Computed values

La2BiO2 [Fmmm] | PET-OMat-S (machine-learned potential) | mean atomic volume 23.9 Å³ per atom
Al6N5As [P31m] | r²SCAN | mean atomic volume 11.9 Å³ per atom
Au4Ag [C2/m] | BEEF-vdW | mean density of states in a window of roughly ±0.4 eV centred on EF 0.268 states/eV per atom
Ca2PtO4 [Pbam], (100) face, slab thickness = 5.7 Å | vdW-DF-C09 | ionisation energy 3.70 eV